Calculated properties

Within r²SCAN, Sr2CaAl2P4 (C2/m) is found to have a hole effective mass at 9° from the normal to the ab plane of 0.37 m0, a b-axis hole effective mass of 0.96 m0 and a mh* (9° from a) of 1.1 m0.
Tb5Ru19P12 (P-62m) was studied in r²SCAN, where its atomic volume equals 14.8 A^3/atom.
NaCl-type dysprosium antimonide was studied in r²SCAN+rVV10, where its mean atoms-in-molecules (AIM) basin volume for Dy equals 18.1 Å3 and its mean atoms-in-molecules (AIM) basin volume for Sb equals 40.2 Å3.
Within r²SCAN+rVV10, monoclinic vanadium disulfide (C2/m, no. 12) is found to have an average V Bader charge of 1.58 e and an average S Bader charge of -0.79 e.